DFT results

non-crystalline In–Ga–Zn oxide with [In]:[Ga]:[Zn] = 3:1:1, In atom (bonded to 6 O; 3.88 Å from the defect) at an O vacancy (charge +2; the missing O was bonded to 2 In, 1 Ga and 1 Zn; nearest metals Zn at 2.1 Å, In at 2.4 Å, Ga at 2.5 Å, In at 2.7 Å and Zn at 3.3 Å) | HSE06 on r²SCAN geometries (remark: such values missed their lab check, which had only other elements; a learned potential made the glass; includes a lasting rearrangement of the glass) | nuclear quadrupole interaction constant C_Q(¹¹⁵In): 133 MHz